Simulation summary

Within HSE06, Mn2HfSe4 (Cmmm) is found to have a computed band gap E_g of 1.56 eV.